Simulation summary

[HSE06@PBE] Na3LiNb4O12 [C2], -1.5% biaxial strain in the (001) plane: calculated band gap E_g = 5.81 eV
[Stillinger-Weber (force field)] Hg2SSe [P-4m2]: volume = 26.6 Å³ per atom
[PBE+D3(BJ)] WMoSe4 [Pmmn], (010) plane strained biaxially by +1%: volume = 20.1 Å³ per atom
[optB88-vdW] ScB5P6 [Amm2]: electronic density of states near the Fermi level (within about 0.4 eV) = 0.231 states/eV per atom
[DFT-r2SCAN] 3R delafossite CuYO2: electron effective mass = 0.68 m_0
[DFT (LDA)] PbSiC2 [P3m1]: formation energy from the elements = 0.81 eV/atom
[PBE0] ZnCl2 [R-3m]: calculated band gap E_g = 6.42 eV
[DFT-HSE06] TaNbV2O10 [Pm], (100) plane strained biaxially by +2.4%: calculated min. direct gap = 3.185 eV
[rev-vdW-DF2] MgGeO2 [C2/m]: reciprocal of the direction-averaged inverse hole effective mass = 0.691 m_0
[DFT-PBEsol] anticotunnite Cs2Se, initialized in the P21/c phase: formation energy from the elements = -1.09 eV/atom
[DFT-PBEsol] LiMn2O3 [C2/c] (remark: not the ground state): a-axis lattice constant = 5.342 Å, lattice constant b = 8.527 Å, lattice parameter c = 9.788 Å, calculated density = 4.933 g/cm3, mean nearest-neighbour distance = 1.989 Å, lattice parameter β (conventional cell) = 95.42 deg
[MACE-MPA-0+D3(BJ) (machine-learned potential)] PbSiAs2 [R3m]: lowest q = 0 optical phonon frequency ν_opt (minus sign if imaginary) = -27.96 cm-1